Computed values

* CrS2 [Fd-3m], relaxed from Fd-3m: rev-vdW-DF2 density of states within about 0.4 eV of the Fermi energy 0.690 states/eV per atom, electron spin polarization in an energy window around E_F 79.14 %, largest single-site spin moment (m_max) 2.266 Bohr magnetons, energy difference ΔE with respect to the octahedral 1T phase 28.07 meV/atom
* AgThCuS3 [Cmcm], on the lattice of KThCuS3: DFT-HSE06 calculated lowest direct band-gap energy E_dir 2.782 eV
* GeScSbTe4, nanosheet: DFT-PBE (remark: doubtful) VBM depth below vacuum 5.73 eV
* SbB3N4 [C2/m]: DFT (LDA) atomic volume 10.6 Å^3/atom